Computed values

crystal & symmetry & functional & result \\
\hline
MgGa2GeO6 & C2/c & r2SCAN & 4p orbital population per Ge atom (occupied states) 1.0; occupied Ge 4p band center relative to the valence band maximum -4.39 eV; 2p orbital population per O atom (occupied states) 5.0; occupied O 2p band center relative to the valence band maximum -2.59 eV \\
Rh$_{3}$CaGe$_{2}$ & P6/mmm & r2SCAN & 4d orbital population per Rh atom (occupied states) 8.5; occupied Rh 4d band centre relative to E$_{F}$ -2.54 eV; 4s orbital population per Ge atom (occupied states) 1.4; occupied Ge 4s band centre relative to E$_{F}$ -9.50 eV; 4p orbital population per Ge atom (occupied states) 2.8; occupied Ge 4p band centre relative to E$_{F}$ -3.93 eV \\
ZnPt$_{9}$Rh$_{2}$ & P4/mmm & r2SCAN & 4d orbital population per Rh atom (occupied states) 8.2; occupied Rh 4d band centre relative to E$_{F}$ -2.68 eV; 5d orbital population per Pt atom (occupied states) 8.9; occupied Pt 5d band centre relative to E$_{F}$ -3.55 eV; 3d orbital population per Zn atom (occupied states) 10; occupied Zn 3d band centre relative to E$_{F}$ -7.19 eV \\
AuPd$_{4}$Rh & C2/m & r2SCAN & 4d orbital population per Rh atom (occupied states) 8.2; occupied Rh 4d band centre relative to E$_{F}$ -2.36 eV; 4d orbital population per Pd atom (occupied states) 9.3; occupied Pd 4d band centre relative to E$_{F}$ -2.57 eV; 5d orbital population per Au atom (occupied states) 9.7; occupied Au 5d band centre relative to E$_{F}$ -4.30 eV \\
Pt$_{3}$MnSr$_{2}$Ge$_{4}$ & P-4m2 & r2SCAN & 3d orbital population per Mn atom (occupied states) 5.6; occupied Mn 3d band centre relative to E$_{F}$ -3.13 eV; 5d orbital population per Pt atom (occupied states) 9.1; occupied Pt 5d band centre relative to E$_{F}$ -3.74 eV; 4s orbital population per Ge atom (occupied states) 1.6; occupied Ge 4s band centre relative to E$_{F}$ -8.86 eV \\
LaCsP$_{4}$O$_{12}$ & P2$_{1}$ & r2SCAN & 5p orbital population per Cs atom (occupied states) 6.0; occupied Cs 5p band center relative to the valence band maximum -5.61 eV; 5d orbital population per La atom (occupied states) 1.0; occupied La 5d band center relative to the valence band maximum -3.39 eV; 4f orbital population per La atom (occupied states) 0.2; occupied La 4f band center relative to the valence band maximum -2.10 eV \\
TcNa$_{5}$O$_{6}$ & C2/m & r2SCAN & 4d orbital population per Tc atom (occupied states) 4.2; occupied Tc 4d band center relative to the valence band maximum -4.40 eV; 2p orbital population per O atom (occupied states) 5.0; occupied O 2p band center relative to the valence band maximum -1.55 eV \\
PaO$_{5}$P & C2/c & r2SCAN & 6d orbital population per Pa atom (occupied states) 1.5; occupied Pa 6d band center relative to the valence band maximum -3.34 eV; 5f orbital population per Pa atom (occupied states) 1.4; occupied Pa 5f band center relative to the valence band maximum -1.99 eV; 3p orbital population per P atom (occupied states) 1.0; occupied P 3p band center relative to the valence band maximum -4.92 eV \\
Ti$_{2}$MnTe$_{4}$ & C2/m & r2SCAN & 5p orbital population per Te atom (occupied states) 4.6; occupied Te 5p band centre relative to E$_{F}$ -3.13 eV \\
NpRbCs$_{2}$O$_{5}$ & Immm & r2SCAN & 5f orbital population per Np atom (occupied states) 3.5; occupied Np 5f band center relative to the valence band maximum -2.02 eV; 2p orbital population per O atom (occupied states) 4.7; occupied O 2p band center relative to the valence band maximum -1.98 eV \\
GaIn$_{2}$Rh$_{2}$ & Immm & r2SCAN & 4d orbital population per Rh atom (occupied states) 8.4; occupied Rh 4d band centre relative to E$_{F}$ -2.61 eV; 5s orbital population per In atom (occupied states) 1.0; occupied In 5s band centre relative to E$_{F}$ -5.95 eV; 5p orbital population per In atom (occupied states) 1.9; occupied In 5p band centre relative to E$_{F}$ -3.61 eV \\
Y2Pt4Al3Si & P-4m2 & r2SCAN & 3p orbital population per Si atom (occupied states) 2.9; occupied Si 3p band centre relative to E$_{F}$ -4.08 eV \\
Ir$_{2}$VTaSi$_{2}$ & Pm & r2SCAN & 3p orbital population per Si atom (occupied states) 3.0; occupied Si 3p band center relative to the valence band maximum -3.36 eV \\
PtPd$_{4}$MnP & P4/mmm & r2SCAN & 3d orbital population per Mn atom (occupied states) 5.4; occupied Mn 3d band centre relative to E$_{F}$ -2.92 eV; 4d orbital population per Pd atom (occupied states) 9.2; occupied Pd 4d band centre relative to E$_{F}$ -3.20 eV; 5d orbital population per Pt atom (occupied states) 9.2; occupied Pt 5d band centre relative to E$_{F}$ -2.82 eV \\
NaSCN·2H$_{2}$O & P-1 & r2SCAN+rVV10 & 2p orbital population per C atom (occupied states) 2.1; occupied C 2p band center relative to the valence band maximum -3.68 eV; 2p orbital population per O atom (occupied states) 5.0; occupied O 2p band center relative to the valence band maximum -4.10 eV; 2p orbital population per N atom (occupied states) 3.7; occupied N 2p band center relative to the valence band maximum -2.87 eV \\
Y3HgCd3Ga2 & P-62m & r2SCAN & 4d orbital population per Y atom (occupied states) 2.3; occupied Y 4d band centre relative to E$_{F}$ -1.80 eV; 5d orbital population per Hg atom (occupied states) 9.9; occupied Hg 5d band centre relative to E$_{F}$ -7.78 eV; 4d orbital population per Cd atom (occupied states) 9.9; occupied Cd 4d band centre relative to E$_{F}$ -9.08 eV \\